Simulation summary

- α-cristobalite SiO2(101) surface with 4.9 single silanol groups per nm², band of the O-H stretch of weakly hydrogen-bonded OH bonded to Si (2 modes per cell) at the reacting site before the step Mo(CO)6 → Mo(CO)5* + CO, cell area 1.6 nm²: r²SCAN+rVV10 (remark: such values missed their lab check in r2SCAN+rVV10) intensity-weighted centroid of the harmonic frequencies 3697 cm-1, harmonic wavenumber after deuteration (H → D) 2693 cm-1
- a-InGaZnO4, In atom (bonded to 6 O; 3.79 Å from the defect) at interstitial H (charge +1; as a hydroxyl; nearest metals In at 2.4 Å, In at 2.6 Å, Ga at 2.9 Å, In at 3.0 Å and Ga at 3.1 Å): r²SCAN (remark: such values missed their lab check, which had only other elements; a learned potential made the glass) QCC C_Q for In-115 -63 MHz, quadrupolar asymmetry parameter ηQ 0.86
- adsorbed Al(N(CH3)2)Cl2 on the mixed Al–Ir-terminated (110) facet of IrAl: rev-vdW-DF2 (remark: this method missed its lab check) E_ads (negative if bound) -2.57 eV, formation energy relative to Al(s), CH4(g), NH3(g), HCl(g) and H2(g) -3.10 eV
- adsorbate-free Cu(111), O atom (in OH; bonded to H, and to 3 Cu of the surface) of reacted H2O2 (split into 2 × OH (on Cu)), adsorbate coverage of 1.14 per nm²: r²SCAN ΔSCF on r²SCAN+rVV10 geometries (remark: other products may be lower) binding energy of the O 1s photoemission line (zero at the Fermi level, calibrated using one measured line) 531.15 eV